Simulation summary

compound & space group & case & method & a-axis lattice constant [angstrom] & lattice constant b [angstrom] & unit cell dimension c [angstrom] & avg. dopant–NN distance (8 neighbors) [angstrom] & ΔV/V (per-atom volumes) [%] \\
\hline
Ge7 Ni3 Pt5 Si1 & Pm & Al dopant on a Ge site (site 7 of 7), 1 in 21 & r²SCAN & 8.201 & 3.607 & 8.203 & 2.613 & -0.281 \\